First-principles data

With PBEsol, we obtain for a (110) slab of Zr2AuAg [P4/mmm, no. 123] (6.5 Å thick layer) a WF of 3.86 eV.
With vdW-DF2, we obtain for a (100) slab of Co4Ni [C2/m, no. 12] (7.1 Å thick layer) a WF of 4.46 eV.
With r2SCAN, we obtain for the (110) surface of MgScIrNi [F-43m] (11.0 Å film) a WF of 3.97 eV.
With HSE06, we obtain for a (10-10) film of Ti4Ir3 (about 13 Å thick, with Zr for the outermost Ti) a WF of 3.33 eV.
Calculations on a (100) slab of YbFe2Ge2 [I4/mmm, no. 139] (3.9 Å thick layer) with PBEsol+SOC yield a WF of 4.17 eV.
With PBEsol, we obtain for the (10-10) surface of PdNi2Au3Sn6 [P-3m1] (10.7 Å film) a WF of 4.39 eV.
With HSE06, we obtain for the (001) surface of Pd13Sn2 [P-1] (15.4 Å film) a WF of 4.76 eV.
Calculations on a (100) slab of Pd7GaAs2 [I4/mmm, no. 139] (5.9 Å thick layer) with HSE06 yield a WF of 4.56 eV.